r2SCAN meta-GGA run on Mo3Cr3Ge2 (Pmm2) finished: elastic stiffness constant C44 = 90.4 GPa, elastic stiffness constant C55 = 103 GPa, elastic stiffness constant C66 = 98.2 GPa
r2SCAN meta-GGA run on intermetallic MgNiZn11 (#12) finished: elastic stiffness constant C44 = 49.5 GPa, elastic stiffness constant C55 = 29.3 GPa, elastic stiffness constant C66 = 5.6 GPa, elastic stiffness constant C15 = -6.3 GPa, elastic stiffness constant C25 = -3.1 GPa, elastic stiffness constant C35 = 9.3 GPa